r2SCAN+rVV10 predicts that the reaction O-H* + Hf(NMe2)4 → O-Hf(NMe2)3* + HNMe2 (Hf(NMe2)4 = tetrakis(dimethylamido)hafnium) at a full inhibitor layer of isopropanol (bound by iPrOH + OH* → C3H7O* + H2O; 5.0 per nm²), less one molecule per cell, on amorphous HfO<sub>2</sub> with 6.7 OH per 100 Å² of surface (slab cell with a surface area of 1.19 nm²) (remark: one patch of a glass that a learned potential made) has a d(H–N) of the reacting pair at the TS of 1.35 angstrom, a d(Hf–O) of the reacting pair at the TS of 2.26 angstrom, a d(O–H) of the reacting pair at the TS of 1.16 angstrom and a d(Hf–N) of the reacting pair at the TS of 2.26 angstrom.